1. La2Ir4AuSb3 (space group P-4m2): r²SCAN average interband contribution to Im(ε) in the 800–2500 nm range 29
2. Ti3Pd5 (space group P4/mmm): r²SCAN average interband contribution to Im(ε) in the 800–2500 nm range 25
3. ScRu2B3 (space group Cmcm, no. 63): r²SCAN average interband contribution to Im(ε) in the 800–2500 nm range 20
4. Pt2HfAl (space group P63/mmc): r²SCAN average interband contribution to Im(ε) in the 800–2500 nm range 13
5. Y3ReB7 (space group Cmcm, no. 63): r²SCAN average interband contribution to Im(ε) in the 800–2500 nm range 19
6. YMn2C2 (space group Fddd, no. 70): r²SCAN average interband contribution to Im(ε) in the 800–2500 nm range 30
7. Y2Rh9B6 (space group P6/mmm, no. 191): r²SCAN average interband contribution to Im(ε) in the 800–2500 nm range 24
8. Y5InTe4 (space group I4/m, no. 87): r²SCAN+rVV10 average interband contribution to Im(ε) in the 800–2500 nm range 11